{"formula": "bare 2×2-reconstructed Si(111) containing adatoms and rest atoms, following chlorine adsorption to 11.7 × 10¹⁴ cm⁻²", "case": "reaction HCl(g) → Cl(surface) + 1/2 H2(g), 1.53 nm² supercell", "xc": "r²SCAN+rVV10", "remark": "this method missed its lab check on metals; a rebuilt layer, which a real surface needn't reach", "avg. reaction energy, zero to current coverage [eV]": -1.42}
{"formula": "H-terminated 4H-SiC(0001) (one H per top Si) with 6.1 H per nm² replaced by Br", "case": "reaction H(surface) + HBr(g) → Br(surface) + H2(g), 0.98 nm² supercell", "xc": "RPA@PBEsol//r²SCAN+rVV10", "remark": "r2SCAN+rVV10 missed its lab check on metals; on the hexagonally stacked one of this polytype's two terraces", "avg. reaction energy, zero to current coverage [eV]": -0.72}